Formula & Space group & Case & Functional & Result \\
\hline
Mg2Cd & #63 & ε_[010] = +0.8%, uniaxial & MACE-MPA-0 (machine-learned potential) & strain energy 0.187 meV/atom; uniaxial stress σ (positive in tension) 0.339 GPa \\
SrMnSO2 & #123 & - & DFT (r2SCAN) & total magnetic moment per atom 0.00 μB/atom \\